First-principles data

We ran r²SCAN on an In atom (bonded to 5 O; 2.81 Å from the defect) at interstitial H (charge -1; as a hydroxyl; nearest metals Ga at 2.4 Å, In at 2.8 Å, In at 2.8 Å, Ga at 2.9 Å and Zn at 2.9 Å) in a-InGaZnO4 (low density, 5.53 g/cc) (remark: such values missed their lab check, which had only other elements; a learned potential made the glass; it may ionize in a larger cell; metals trap two of the electrons, and in HSE06 such forms are almost never as stable as charge +1; includes a lasting rearrangement of the glass) and found that its QCC C_Q for In-115 is -131 MHz and its asymmetry η_Q of the quadrupole coupling tensor is 0.79.
We ran LAK on r2SCAN geometries on an In atom (bonded to 6 O; 3.06 Å from the defect) at interstitial H (charge -1; as H on metal; nearest metals In at 1.7 Å, In at 2.1 Å, Zn at 2.9 Å, Ga at 3.0 Å and In at 3.1 Å) in a-In–Ga–Zn–O with cation ratio In:Ga:Zn = 4:2:3 (remark: such values missed their lab check, which had only other elements; a learned potential made the glass; usually not the lowest form at this charge) and found that its QCC C_Q for In-115 is 72 MHz.
When an In atom (bonded to 5 O; to 6 O without the defect; 2.52 Å from the defect) at interstitial H (charge +1; as a hydroxyl; nearest metals In at 2.5 Å, In at 2.6 Å, In at 2.7 Å, In at 2.7 Å and In at 2.7 Å) in amorphous In2O3 (a-In2O3) is calculated with HSE06 on r2SCAN geometries (remark: such values missed their lab check, which had only other elements; a learned potential made the glass), the QCC C_Q for In-115 is 193 MHz.
When an In atom (bonded to 6 O; 3.79 Å from the defect) at an O vacancy holding one H (charge -1; as H on metal; the missing O was bonded to 3 In; nearest metals In at 2.1 Å, In at 2.2 Å, In at 2.3 Å, In at 2.6 Å and In at 3.6 Å) in a-In–Ga–Zn–O with cation ratio In:Ga:Zn = 10:1:1 is calculated with LAK on r2SCAN geometries (remark: such values missed their lab check, which had only other elements; a learned potential made the glass; it may ionize in a larger cell; metals trap two of the electrons, and in HSE06 such forms are almost never as stable as charge +1), the QCC C_Q for In-115 is -315 MHz.
When an In atom (bonded to 6 O; 3.54 Å from the defect) at interstitial H (charge -1; as H on metal; nearest metals In at 1.9 Å, Zn at 2.0 Å, In at 2.0 Å, Ga at 3.2 Å and In at 3.5 Å) in a-In–Ga–Zn–O with cation ratio In:Ga:Zn = 4:1:1 is calculated with r²SCAN (remark: such values missed their lab check, which had only other elements; a learned potential made the glass; usually not the lowest form at this charge), the QCC C_Q for In-115 is 234 MHz and the asymmetry η_Q of the quadrupole coupling tensor is 0.77.
We ran r²SCAN on an In atom (bonded to 6 O; to 5 O without the defect; 3.74 Å from the defect) at an O vacancy (charge 0; the missing O was bonded to 3 In and 1 Zn; nearest metals Zn at 1.6 Å, In at 1.9 Å, In at 2.5 Å, In at 2.9 Å and In at 3.1 Å) in amorphous In-Ga-Zn oxide (In:Ga:Zn = 3:1:2) (remark: such values missed their lab check, which had only other elements; a learned potential made the glass; it may ionize in a larger cell) and found that its QCC C_Q for In-115 is -319 MHz and its asymmetry η_Q of the quadrupole coupling tensor is 0.53.
We ran r2SCAN with semicore states on an In atom (bonded to 6 O at 2.09 to 2.49 Å) in amorphous indium gallium oxide with an atomic In:Ga ratio of 1:2 (defect-free, melt-quenched sample 1) (remark: such values missed their lab check, which had only other elements; a learned potential made the glass) and found that its QCC C_Q for In-115 is -303 MHz.
We ran HSE06 on r2SCAN geometries on an In atom (bonded to 4 O at 2.06 to 2.16 Å) in a-In–Ga–Zn–O with cation ratio In:Ga:Zn = 2:2:1 (defect-free, melt-quenched sample 2) (remark: such values missed their lab check, which had only other elements; a learned potential made the glass) and found that its QCC C_Q for In-115 is -311 MHz.
When an In atom (bonded to 6 O; to 5 O without the defect; 3.38 Å from the defect) at interstitial H (charge -1; as H on metal; nearest metals In at 1.7 Å, In at 1.9 Å, In at 2.7 Å, In at 2.8 Å and In at 3.4 Å) in amorphous indium zinc oxide with an atomic In:Zn ratio of 1:1 is calculated with LAK on r2SCAN geometries (remark: such values missed their lab check, which had only other elements; a learned potential made the glass; usually not the lowest form at this charge), the QCC C_Q for In-115 is 305 MHz.
We ran r²SCAN on an In atom (bonded to 5 O at 2.09 to 2.20 Å) in amorphous indium gallium oxide with an atomic In:Ga ratio of 3:1 (defect-free, melt-quenched sample 3) (remark: such values missed their lab check, which had only other elements; a learned potential made the glass; the sign means little, as η is near 1) and found that its QCC C_Q for In-115 is 101 MHz and its asymmetry η_Q of the quadrupole coupling tensor is 0.95.
We ran LAK on r2SCAN geometries on an In atom (bonded to 5 O; 3.50 Å from the defect) at an O vacancy holding two H (charge 0; as two H on metals; the missing O was bonded to 2 In and 2 Zn; nearest metals Zn at 2.0 Å, In at 2.1 Å, In at 2.2 Å, Zn at 2.5 Å and Zn at 3.4 Å) in amorphous In-Ga-Zn oxide (In:Ga:Zn = 2:1:1) (remark: such values missed their lab check, which had only other elements; a learned potential made the glass; the sign means little, as η is near 1) and found that its QCC C_Q for In-115 is -160 MHz.
When an In atom (bonded to 6 O; 3.69 Å from the defect) at an O vacancy (charge +2; the missing O was bonded to 3 In; nearest metals In at 2.2 Å, In at 2.2 Å, In at 2.8 Å, In at 3.3 Å and In at 3.6 Å) in amorphous In-Zn oxide (In:Zn = 2:1) is calculated with LAK on r2SCAN geometries (remark: such values missed their lab check, which had only other elements; a learned potential made the glass; includes a lasting rearrangement of the glass), the QCC C_Q for In-115 is 230 MHz.
When an In atom (bonded to 5 O at 2.06 to 2.20 Å) in a-In–Ga–Zn–O with cation ratio In:Ga:Zn = 3:2:1 (defect-free, melt-quenched sample 1) is calculated with LAK on r2SCAN geometries (remark: such values missed their lab check, which had only other elements; a learned potential made the glass; the sign means little, as η is near 1), the QCC C_Q for In-115 is 105 MHz.
We ran r²SCAN on an In atom (bonded to 6 O; 3.99 Å from the defect) at an O vacancy (charge 0; the missing O was bonded to 3 In and 1 Zn; nearest metals In at 1.2 Å, Zn at 2.1 Å, In at 2.3 Å, In at 3.1 Å and In at 3.2 Å) in amorphous In-Zn oxide (In:Zn = 1:2) (remark: such values missed their lab check, which had only other elements; a learned potential made the glass; the structure isn't a minimum in HSE06) and found that its QCC C_Q for In-115 is -189 MHz and its asymmetry η_Q of the quadrupole coupling tensor is 0.60.
When an In atom (bonded to 5 O; 2.52 Å from the defect) at an O vacancy holding one H (charge -1; as H on metal; the missing O was bonded to 1 In, 1 Ga and 2 Zn; nearest metals Ga at 1.5 Å, In at 1.9 Å, Zn at 2.2 Å, In at 3.0 Å and In at 3.6 Å) in a-In–Ga–Zn–O with cation ratio In:Ga:Zn = 2:1:2 is calculated with r²SCAN (remark: such values missed their lab check, which had only other elements; a learned potential made the glass; metals trap two of the electrons, and in HSE06 such forms are almost never as stable as charge +1; the sign means little, as η is near 1), the QCC C_Q for In-115 is -331 MHz and the asymmetry η_Q of the quadrupole coupling tensor is 0.93.
When an In atom (bonded to 5 O; 3.81 Å from the defect) at interstitial H (charge -1; as H on metal; nearest metals In at 1.9 Å, In at 1.9 Å, In at 2.5 Å, In at 2.8 Å and Zn at 3.3 Å) in a-In–Ga–Zn–O with cation ratio In:Ga:Zn = 5:1:3 is calculated with HSE06 on r2SCAN geometries (remark: such values missed their lab check, which had only other elements; a learned potential made the glass; usually not the lowest form at this charge), the QCC C_Q for In-115 is 153 MHz.